Formula & Symmetry & Case & Functional & D(E) averaged from about 0.4 eV below to about 0.4 eV above EF [states/eV per atom] & DOS spin polarization near EF [%] & Largest single-site spin moment (m_max) [Bohr magnetons] \\
\hline
ZnMn2Te4 & Fd-3m & +0.8% biaxial strain in the (110) plane & DFT (PBEsol) & 0.441 & 53.81 & 3.748 \\